Compound; Symmetry; Case; Method; Remark; Mean outward displacement of first-shell atoms from the defect site [angstrom]; Largest displacement magnitude among host-lattice atoms [angstrom]
Y₈CoIn₃; P6₃mc, #186; neutral Y-on-In antisite, 24-atom cell; r2SCAN; -; 0.031; 0.140
LiInPb₂O₆; R3, #146; neutral Pb vacancy defect (site 2 of 2), 30-atom cell; r2SCAN; -; 0.189; 0.256
NbW₃SSe₇; Pm, #6; neutral W vacancy defect (site 1 of 3), 24-atom cell; r²SCAN+rVV10; doubtful: the cell, or its vacuum, may be too small for this result; 0.092; 0.512
La₆OsI₁₀; P1̄, #2; neutral Os-on-I antisite (site 4 of 5), 34-atom cell; HSE06; -; 0.119; 0.619
YFePd₆; P4/mmm, #123; neutral Fe vacancy defect, 32-atom cell; r2SCAN; -; 0.010; 0.057
Zn6S4SeTe; Cm; neutral S vacancy (site 3 of 4), 36-atom cell; HSE06; -; -0.171; 0.772
Rh₃PtGa₂; P2/m, #10; neutral Rh vacancy defect (12-fold site), 24-atom cell; r2SCAN; -; -0.041; 0.085
CoSeBr; Pmmn, #59; neutral Se vacancy defect, 24-atom cell; r²SCAN+rVV10; -; 0.138; 0.240